Computed values

Formula; Symmetry; Theory; Density [g/cm³]; Cohesive energy (E_coh) [eV per atom]
Na2Tl2SiO4; I-42m; r²SCAN; 5.38; 4.33